| Formula | Symmetry | Method | Result |
|---|---|---|---|
| ZnSnP4O12 | C2/c | r2SCAN meta-GGA | electron density-of-states effective mass 3.4 m_e; effective density of states in the conduction band at room temperature 1.6e+20 cm⁻³; CB1–CB2 separation 0.31 eV; hole mass 1.6 m_e; DOS effective mass m*_DOS (holes) 1.6 m_e; 300 K effective density of valence-band states NV 4.9e+19 cm⁻³ |
| Fr2RuF6 (francium ruthenium fluoride) | P-3m1 | r2SCAN shifted to the HSE06 gap | calculated excess of the optical onset over the energy gap 0.05 eV; direct absorption onset at α = 10 μm⁻¹ 6.25 eV; α_dir(589 nm) 0.00 per μm; η_max of an ideal 0.5 μm thick solar cell (direct transitions only) 2.4 % |
| CsCd2F6 (cesium cadmium fluoride) | P-31m | r2SCAN meta-GGA | average Bader charge of Cs 0.95 e; average Bader charge of Cd 1.58 e; average Bader charge of F -0.68 e |
| Mg2RhHg2 intermetallic | I4/mmm | r2SCAN meta-GGA | mean Bader atomic volume of magnesium 5.9 Å3; mean Bader atomic volume of rhodium 28.7 Å3; mean Bader atomic volume of mercury 26.8 Å3 |